{"compound": "In6AlP7 (indium aluminum phosphide)", "space_group": "R3m", "method": "PET-MAD-S 1.6 (machine-learned potential)", "B_0 [GPa]": 66}
{"compound": "Cs3RbF8 (cesium rubidium fluoride)", "space_group": "Immm", "method": "r2SCAN", "B_0 [GPa]": 22}
{"compound": "Sc4SbP2S", "space_group": "Cmmm", "method": "PBEsol", "B_0 [GPa]": 96}
{"compound": "Cu4SnSiS6", "space_group": "Cm", "method": "PET-OMat-S (machine-learned potential)", "B_0 [GPa]": 71}
{"compound": "Hf6ZrTiN2 (hafnium zirconium titanium nitride)", "space_group": "Fm-3m", "method": "HISS", "B_0 [GPa]": 157}
{"compound": "CoIrCu4In6 intermetallic", "space_group": "C2/m", "method": "PET-OMat-S (machine-learned potential)", "B_0 [GPa]": 96}
{"compound": "Y3Zn2Ga", "space_group": "C2/m", "method": "PBEsol", "B_0 [GPa]": 69}
{"compound": "In5Ga3TeSe7", "space_group": "Pm", "method": "rVV10", "B_0 [GPa]": 28}
{"compound": "Fr2SnI4 (francium tin iodide)", "space_group": "I4/mmm", "method": "PBEsol", "B_0 [GPa]": 13}
{"compound": "KAg3ZrS4 (potassium silver zirconium sulfide)", "space_group": "P-43m", "method": "MACE-MPA-0+D3(BJ) (machine-learned potential)", "B_0 [GPa]": 38}
{"compound": "Ti3N (titanium nitride)", "space_group": "R-3c", "method": "PBEsol", "B_0 [GPa]": 167}
{"compound": "Sr2Mg2ZnCu3Si4", "space_group": "Cm", "method": "PET-OMat-S (machine-learned potential)", "B_0 [GPa]": 65}
{"compound": "CdZnHg2STe3", "space_group": "Amm2", "method": "Stillinger-Weber (force field)", "B_0 [GPa]": 48}
{"compound": "ZnCdSn2O6 (zinc cadmium tin oxide)", "space_group": "R3", "method": "HSE06", "B_0 [GPa]": 188}
{"compound": "HfTi5CuTe2", "space_group": "Amm2", "method": "PET-OMAD-S (machine-learned potential)", "B_0 [GPa]": 120}
{"compound": "V2Se3 (vanadium selenide)", "space_group": "P-1", "method": "PET-OMat-S (machine-learned potential)", "remark": "not the ground state", "B_0 [GPa]": 33}
{"compound": "Ca5Pd4Au intermetallic", "space_group": "P4/mmm", "method": "PET-OMAD-S (machine-learned potential)", "B_0 [GPa]": 59}
{"compound": "Cs2GeBrCl4I", "space_group": "I4mm", "method": "r2SCAN", "B_0 [GPa]": 12}
{"compound": "CaMg5As4 (calcium magnesium arsenide)", "space_group": "P-3m1", "method": "PBEsol", "B_0 [GPa]": 55}
{"compound": "Ca3PBr3", "space_group": "Pm-3m", "method": "PET-OMat-S (machine-learned potential)", "B_0 [GPa]": 37}
{"compound": "YAgTe2 (yttrium silver telluride)", "space_group": "P-42_1m", "method": "PET-OMat-S (machine-learned potential)", "B_0 [GPa]": 38}
{"compound": "La2WO6", "space_group": "P21/c", "method": "HISS", "B_0 [GPa]": 60}
{"compound": "HfMoCN", "space_group": "P31m", "method": "MACE-MPA-0 (machine-learned potential)", "B_0 [GPa]": 195}
{"compound": "TiNb5Rh4Cu4Al2", "space_group": "Fmm2", "method": "PET-OMAD-S (machine-learned potential)", "B_0 [GPa]": 172}
{"compound": "TiRhPtZn", "space_group": "I-4m2", "method": "PBEsol", "B_0 [GPa]": 217}
{"compound": "P2Te3", "space_group": "C2/m", "method": "rVV10", "B_0 [GPa]": 39}
{"compound": "Mo2SiGe3", "space_group": "Cm", "method": "PBEsol", "B_0 [GPa]": 189}
{"compound": "Ti8C6SbAs", "space_group": "P2/m", "method": "PET-MAD-S 1.6 (machine-learned potential)", "B_0 [GPa]": 185}
{"compound": "RbNa5As2 (rubidium sodium arsenide)", "space_group": "Immm", "method": "MACE-MPA-0 (machine-learned potential)", "B_0 [GPa]": 17}
{"compound": "Pb2HgF6 (lead mercury fluoride)", "space_group": "Immm", "method": "PBEsol", "B_0 [GPa]": 81}
{"compound": "K2TiF5 (potassium titanium fluoride)", "space_group": "Immm", "method": "PBEsol", "B_0 [GPa]": 40}
{"compound": "Zr12AlGaO2 (zirconium aluminum gallium oxide)", "space_group": "R-3", "method": "SevenNet-0 (machine-learned potential)", "B_0 [GPa]": 110}